When Pb2SnSSe2 (space group P-3m1) (+2% biaxial strain in the (10-10) plane) is calculated with DFT-PBEsol, the E_strain is 5.673 meV/atom and the average in-plane normal stress (+ tensile, − compressive) is 1.670 GPa.
We ran DFT (LDA) on TaCoRh2 (space group P4/mmm) and found that its calculated VBM–CBM gap is 0.00 eV.
We ran DD-RSH-CAM on RbIF (space group I4/mmm) and found that its calculated VBM–CBM gap is 4.31 eV.
When Ti3NbCN3 (space group Pmm2) (on the lattice of Ti3VCN3) is calculated with DFT-PBEsol, the λ_e-ph is 0.597 and the electron mean free path at 300 K is 5.234 nm.